DFT results

Crystal	Case	Method	Remark	Result
hydroxylated monoclinic HfO2(-111) surface (2.3 terminal OH/nm², 2.3 bridging OH/nm²)	Ru atom (bonded to 4 O, and to 2 O of the surface) of intact adsorbed RuO4, coverage 0.76 per nm²	r2SCAN ΔSCF on r2SCAN+rVV10 geometries	its lab check passed, but had no case like this; its calibration, in a metal, may not carry over; less sure, as electrons probably drifted into a level that the hole pulls down; functionals disagree widely; less sure for a transition metal in a compound	Ru 3d5/2 core-electron binding energy (CEBE) from the adsorbate-free substrate's vacuum level on a scale anchored to one measured line 292.31 eV
amorphous SiO2 with 4.1 OH groups/nm²	Ru atom (in a molecule with no bond to the surface; bonded to 8 C) of intact adsorbed RuCpEt(CO)2, coverage 0.69 per nm²	HSE06 ΔSCF on r2SCAN+rVV10 geometries	its lab check passed, but had no case like this; one small patch, and a learned potential made the glass; the surface is metastable, as it has a lower form; its calibration, in a metal, may not carry over; less sure for a transition metal in a compound	Ru 3d5/2 core-electron binding energy (CEBE) from the adsorbate-free substrate's vacuum level on a scale anchored to one measured line 286.78 eV
pristine Ru(0001)	surface Ru atom (bonded to 9 Ru, and to Si of the adsorbate; level with the adsorbate-free surface's top heavy atom) beside reacted SiH3 (split into SiH (on Ru) and 2 × H (on Ru)), coverage 0.99 per nm²	PBEsol ΔSCF on r2SCAN+rVV10 geometries	its lab check passed, but had no case like this; other products may be lower	binding energy of the Ru 3d5/2 photoemission line (zero at the Fermi level, calibrated using one measured line) 279.59 eV; Ru 3d5/2 chemical shift referenced to the substrate's own Ru 3d5/2 line -0.40 eV
bare RuAl(110)	surface Ru atom (bonded to 6 Al and 4 Ru, and to C of the adsorbate; 0.1 Å above the adsorbate-free surface's top heavy atom; Ru-Al 2.54 to 2.64 Å, Ru-Ru 2.92 to 3.11 Å, Ru-adsorbate C 2.29 Å) beside reacted W(CO)6 (split into C4O4W (on Al and Ru) and 2 × CO (on Ru)), coverage 1.00 per nm²	RPBE ΔSCF on r2SCAN+rVV10 geometries	its lab check passed, but had no case like this; its calibration, in a metal, may not carry over; other products may be lower	binding energy of the Ru 3d5/2 photoemission line (zero at the Fermi level, calibrated using one measured line) 278.63 eV
pristine Mo(110)	Ru atom (bonded to 4 C, and to 4 Mo of the surface) of intact adsorbed RuCp2, coverage 0.89 per nm²	RPBE ΔSCF on r2SCAN+rVV10 geometries	its lab check passed, but had no case like this; partly dissociated, with a bond stretched by over 18%; its calibration, in a metal, may not carry over; less sure for a transition metal in a compound	binding energy of the Ru 3d5/2 photoemission line (zero at the Fermi level, calibrated using one measured line) 279.50 eV